crystal, functional, remark, result
one calcium atom on an unsupported 1H-WS2 monolayer with two neighbouring sulfur vacancies on the upper side, HSE06+rVV10 on r2SCAN+rVV10 geometries, the same calculation in r2SCAN+rVV10 missed its lab check, "ETS (through-sheet penetration, free atom = 0) 3.67 eV; energy of the penetration transition state referenced to the adatom on the pristine sheet 4.63 eV"
one selenium atom on suspended defect-free monolayer 1H-WSe2, r2SCAN+rVV10, "r2SCAN+rVV10 missed the one such barrier measured; bonds of the sheet break open; new bonds form within the sheet; the top is a crossing of two spin states, not a saddle; changing places with one of the sheet's atoms may be far easier", relative energy ΔE at the permeation TS (vs. free atom) 4.26 eV
isolated Re atom on substrate-free 1T-PtS2 single layer with a cross-layer S vacancy pair on nearest-neighbour top and bottom sites, HSE06+rVV10 on r2SCAN+rVV10 geometries, the same calculation in r2SCAN+rVV10 missed its lab check; may not be converged; the empty opening is metastable, "ETS (through-sheet penetration, free atom = 0) -4.30 eV"